r2SCAN meta-GGA gives NiSi(010) film on Si(001) substrate, Er on the Ni site at the interface (2D concentration of 1.69×10¹⁴ atoms per cm²) (remark: another sort of site lies lower; a lone dopant may differ; an idealized interface; this method failed its lab check) a relative energy of an interstitial in bulk silicon (main interface site as zero) of 3.13 eV, a relative energy (Si site in the 2nd atomic layer of NiSi vs. main interface site) of -0.54 eV, a relative energy (Ni site in the 2nd atomic layer of NiSi vs. main interface site) of 0.00 eV, an energy difference (Ni site in the 3rd atomic plane of NiSi minus main interface site) of 1.06 eV, an energy difference (Si site in the 3rd atomic plane of NiSi minus main interface site) of -0.66 eV and an energy at the Ni site in bulk NiSi relative to the main interface site of 2.06 eV. HSE06 hybrid DFT gives NiSi(100) film on Si(111) substrate, Y on the Ni site at the interface (2D concentration of 1.3×10¹⁴ atoms per cm²) (remark: another sort of site lies lower; the contact is strongly strained; a lone dopant may differ; an idealized interface; the same calculation in r2SCAN failed its lab check) an energy difference (Si site in the 3rd atomic plane of NiSi minus main interface site) of -0.89 eV, an impurity energy on the Ni sublattice in the fourth atomic plane of NiSi, referenced to the principal interfacial site of 0.00 eV and an energy at the Ni site in bulk NiSi relative to the main interface site of 1.89 eV. HSE06 hybrid DFT gives Sn substituting for Si at the type-B CoSi2(111)/Si(111) interface (2D concentration of 1.95×10¹⁴ atoms per cm²) (remark: the contact is strongly strained; an idealized interface; the same calculation in r2SCAN failed its lab check) a relative energy E_rel on an interior Si lattice site (main interface site taken as zero) of 0.30 eV, an E(Si site, 3rd atomic layer of Si) − E(main interface site) of 0.31 eV, an energy at the substitutional site in the second Si atomic layer relative to the main interface site of 0.06 eV, a ΔE vs. main interface site (Si site, atomic layer 1 of Si) of 0.00 eV and an energy at the Si site in bulk CoSi2 relative to the main interface site of 0.98 eV. r2SCAN meta-GGA gives the Si0.5Ge0.5/Si(110) heterojunction with P on an interfacial Ge or Si site (2D concentration of 1.19×10¹⁴ atoms per cm²) (remark: the alloy is an ordered stand-in) a relative energy E_rel on an interior Si lattice site (main interface site taken as zero) of 0.00 eV, an energy on the substitutional site in the fifth atomic layer of Si relative to the main interface site of 0.00 eV, an E(Si site, 3rd atomic layer of Si) − E(main interface site) of 0.01 eV, an energy at the substitutional site in the second Si atomic layer relative to the main interface site of 0.00 eV, a ΔE vs. main interface site (Si site, atomic layer 1 of Si) of 0.01 eV and an energy at the Ge site in bulk Si0.5Ge0.5 relative to the main interface site of 0.03 eV.